Formula	Symmetry	System	Theory	Remark	Result
ZrCoGe	No. 194	-	MACE-MPA-0 (machine-learned potential)	-	elastic constant C44 63.71 GPa; Poisson's ratio (Hill average) 0.322; longitudinal speed of sound in a polycrystal 5.240 km/s; transverse speed of sound in a polycrystal 2.687 km/s; elastic Debye temperature 356.7 K
HfReSe3Te	P3m1	-	r2SCAN+rVV10	doubtful	elastic constant C44 13.23 GPa; Poisson's ratio (Hill average) 0.178
HgInGa4S8	No. 111	-	PET-MAD-S 1.6 (machine-learned potential)	doubtful: it relaxed to a cell whose proportions differ from the given one's by over 8%	elastic constant C44 21.54 GPa; Poisson's ratio (Hill average) 0.289; longitudinal speed of sound in a polycrystal 4.040 km/s; transverse speed of sound in a polycrystal 2.201 km/s; elastic Debye temperature 257.6 K
Rb2TiClBr5	No. 107	-	PET-OMAD-S (machine-learned potential)	-	elastic constant C44 9.44 GPa; Poisson's ratio (Hill average) 0.275; longitudinal speed of sound in a polycrystal 2.453 km/s; transverse speed of sound in a polycrystal 1.367 km/s; elastic Debye temperature 144.7 K
SrMgCu4Sn2	No. 166	-	SevenNet-l3i5 (machine-learned potential)	-	elastic constant C44 14.64 GPa; Poisson's ratio (Hill average) 0.409; longitudinal speed of sound in a polycrystal 3.533 km/s; transverse speed of sound in a polycrystal 1.389 km/s; elastic Debye temperature 175.2 K
Gd4BiSbO4	P4/mmm	-	MACE-MPA-0 (machine-learned potential)	-	elastic constant C44 26.92 GPa; Poisson's ratio (Hill average) 0.305; longitudinal speed of sound in a polycrystal 3.783 km/s; transverse speed of sound in a polycrystal 2.003 km/s; elastic Debye temperature 242.4 K
Yb2H3Br	No. 164	-	SevenNet-0 (machine-learned potential)	-	elastic constant C44 30.62 GPa; Poisson's ratio (Hill average) 0.211; longitudinal speed of sound in a polycrystal 3.047 km/s; transverse speed of sound in a polycrystal 1.844 km/s; elastic Debye temperature 246.3 K
Ta2CoAl3	P63/mmc	-	MACE-MPA-0 (machine-learned potential)	-	elastic constant C44 101.9 GPa; Poisson's ratio (Hill average) 0.268; longitudinal speed of sound in a polycrystal 5.858 km/s; transverse speed of sound in a polycrystal 3.297 km/s; elastic Debye temperature 445.4 K
HfV4C4P	I4/mmm	-	MACE-MPA-0 (machine-learned potential)	-	elastic constant C44 52.39 GPa; Poisson's ratio (Hill average) 0.281; longitudinal speed of sound in a polycrystal 7.133 km/s; transverse speed of sound in a polycrystal 3.939 km/s; elastic Debye temperature 590.1 K
LaIr2Al2	No. 139	-	SevenNet-l3i5 (machine-learned potential)	-	elastic constant C44 43.16 GPa; Poisson's ratio (Hill average) 0.362; longitudinal speed of sound in a polycrystal 4.064 km/s; transverse speed of sound in a polycrystal 1.890 km/s; elastic Debye temperature 236.6 K
AlInS2	No. 160	-	GGA-PBEsol	-	elastic constant C44 30.32 GPa; Poisson's ratio (Hill average) 0.255; longitudinal speed of sound in a polycrystal 5.058 km/s; transverse speed of sound in a polycrystal 2.902 km/s; elastic Debye temperature 356.1 K
CaAuAg3	No. 107	keeping the CaAuCd3 lattice	MACE-MPA-0 (machine-learned potential)	-	elastic constant C44 11.58 GPa; Poisson's ratio (Hill average) 0.330; longitudinal speed of sound in a polycrystal 2.352 km/s; transverse speed of sound in a polycrystal 1.185 km/s; elastic Debye temperature 135.2 K
CoFe2Zn	P4mm	-	MACE-MPA-0 (machine-learned potential)	-	elastic constant C44 110.7 GPa; Poisson's ratio (Hill average) 0.311; longitudinal speed of sound in a polycrystal 5.523 km/s; transverse speed of sound in a polycrystal 2.893 km/s; elastic Debye temperature 419.4 K
Ba2PtNiO6	No. 225	-	r²SCAN	-	elastic constant C44 84.22 GPa; largest spin moment on one atom 1.730 μB; Poisson's ratio (Hill average) 0.292; longitudinal speed of sound in a polycrystal 5.396 km/s; transverse speed of sound in a polycrystal 2.922 km/s; elastic Debye temperature 412.7 K
WGe	P4/nmm	-	MACE-MPA-0 (machine-learned potential)	-	elastic constant C44 118.9 GPa; Poisson's ratio (Hill average) 0.269; longitudinal speed of sound in a polycrystal 5.139 km/s; transverse speed of sound in a polycrystal 2.890 km/s; elastic Debye temperature 385.5 K
PtCuGaMg	No. 216	-	HSE06	-	elastic constant C44 72.99 GPa; Poisson's ratio (Hill average) 0.373
Zn4TaNbO9	No. 158	-	PET-OMat-S (machine-learned potential)	-	elastic constant C44 32.88 GPa; Poisson's ratio (Hill average) 0.350; longitudinal speed of sound in a polycrystal 5.685 km/s; transverse speed of sound in a polycrystal 2.734 km/s; elastic Debye temperature 406.2 K
Zr3C	P6322	-	GGA-PBEsol	-	elastic constant C44 47.02 GPa; Poisson's ratio (Hill average) 0.316; longitudinal speed of sound in a polycrystal 5.625 km/s; transverse speed of sound in a polycrystal 2.916 km/s; elastic Debye temperature 367.4 K
Zr3Fe2Co	P4/mmm	-	SevenNet-l3i5 (machine-learned potential)	-	elastic constant C44 25.97 GPa; Poisson's ratio (Hill average) 0.400; longitudinal speed of sound in a polycrystal 5.034 km/s; transverse speed of sound in a polycrystal 2.056 km/s; elastic Debye temperature 274.3 K
Pb2LaTaO6	No. 148	-	SevenNet-l3i5 (machine-learned potential)	-	elastic constant C44 41.21 GPa; Poisson's ratio (Hill average) 0.337; longitudinal speed of sound in a polycrystal 3.917 km/s; transverse speed of sound in a polycrystal 1.944 km/s; elastic Debye temperature 258.1 K
La2Pd6In	No. 164	-	GGA-PBEsol	-	elastic constant C44 22.35 GPa; Poisson's ratio (Hill average) 0.362; longitudinal speed of sound in a polycrystal 3.972 km/s; transverse speed of sound in a polycrystal 1.848 km/s; elastic Debye temperature 230.3 K
MnCoF6	R-3	-	r²SCAN	not the ground state	elastic constant C44 55.87 GPa; largest spin moment on one atom 2.667 μB; Poisson's ratio (Hill average) 0.113; longitudinal speed of sound in a polycrystal 4.491 km/s; transverse speed of sound in a polycrystal 2.967 km/s; elastic Debye temperature 424.3 K
TiV3Si2C6	P3m1	-	MACE-MPA-0 (machine-learned potential)	-	elastic constant C44 54.53 GPa; Poisson's ratio (Hill average) 0.326; longitudinal speed of sound in a polycrystal 7.939 km/s; transverse speed of sound in a polycrystal 4.033 km/s; elastic Debye temperature 596.5 K
WMo2Ni	No. 123	-	MACE-MPA-0 (machine-learned potential)	-	elastic constant C44 89.45 GPa; Poisson's ratio (Hill average) 0.393; longitudinal speed of sound in a polycrystal 5.389 km/s; transverse speed of sound in a polycrystal 2.265 km/s; elastic Debye temperature 312.5 K